[r²SCAN-D4//ωB97X-D3(BJ)] gas-phase ligand exchange Rh(acac)(cod) + SiH2Cl2 → Rh(cod)Cl + SiH2ClOC(CH3)(CHC(CH3)(O)), acac: acetylacetonate, cod: 1,5-cyclooctadiene (remark: not checked against measurements): enthalpy of reaction at 298 K = 70.6 kJ/mol
[r²SCAN-D4//ωB97X-D3(BJ)] gas-phase protolysis Mo(CH2CHCH2)Cp(CO)2 + CH3OH → Mo(CH2CHCH2)(CH3O)(CO)2 + CpH (remark: the same calculation in ωB97M-V missed its lab check on transition metals' reaction enthalpies): enthalpy of reaction at 298 K = 126.2 kJ/mol
[PW6B95-D3(BJ)//ωB97X-D3(BJ)] homogeneous gas-phase protolytic reaction between HfF4 and N2H4 producing Hf(NH2NH)F3 and HF (remark: the same calculation in ωB97M-V missed its lab check on transition metals' reaction enthalpies): enthalpy of reaction at 298 K = 57.7 kJ/mol
[PBE0-D3(BJ)] the gas-phase reaction Sr(OiPr)2 → Sr(OH)(OiPr) + propene (remark: not checked against measurements): reaction enthalpy at 298 K = 71.6 kJ/mol, molar reaction entropy Δ_rS_m at 298 K and 1 bar = 176 J/(mol K)
[ωB97M-V//ωB97X-D3(BJ)] the gas-phase silylation AlH(CH3)2 + Si2Cl6 → AlH(SiCl3)(CH3) + SiCl3CH3 (remark: not checked against measurements): enthalpy of reaction at 298 K = -30.8 kJ/mol, free enthalpy of reaction Δ_rG at 100 °C and 1 bar = -36.9 kJ/mol, free enthalpy of reaction Δ_rG at 200 °C and 1 bar = -39.2 kJ/mol, free enthalpy of reaction Δ_rG at 300 °C and 1 bar = -41.6 kJ/mol, free enthalpy of reaction Δ_rG at 400 °C and 1 bar = -44.1 kJ/mol
[PW6B95-D3(BJ)//ωB97X-D3(BJ)] the gas-phase oxidative addition CoCl2 + HCl → CoHCl3 (remark: the same calculation in ωB97M-V missed its lab check on transition metals' reaction enthalpies; spin-contaminated; a species has a lower, rearranged form): enthalpy of reaction at 298 K = 203.9 kJ/mol
[ωB97M-V//ωB97X-D3(BJ)] the gas-phase reaction RuO4 + Si(OH)3(Si(OH)3) → RuO2(OSi(OH)3)2, second reactant: a molecular model of an oxygen vacancy, which is an Si-Si bond; surface modeled: silica (remark: not checked against measurements): enthalpy of reaction at 298 K = -546.4 kJ/mol, free enthalpy of reaction Δ_rG at 100 °C and 1 bar = -482.7 kJ/mol, free enthalpy of reaction Δ_rG at 200 °C and 1 bar = -464.9 kJ/mol, free enthalpy of reaction Δ_rG at 300 °C and 1 bar = -447.1 kJ/mol, free enthalpy of reaction Δ_rG at 400 °C and 1 bar = -429.4 kJ/mol
[ωB97M-V//PBE0-D3(BJ)] gas-phase reaction Si(NiPr2)(OMe)3 → SiH(OMe)3 + iPrN=CMe2 (remark: not checked against measurements): reaction enthalpy at 298 K = 144.0 kJ/mol, Gibbs free energy of reaction at 298 K and 1 bar = 81 kJ/mol, Gibbs free energy of reaction at 500 K and 1 bar = 38 kJ/mol, Gibbs free energy of reaction at 700 K and 1 bar = -5 kJ/mol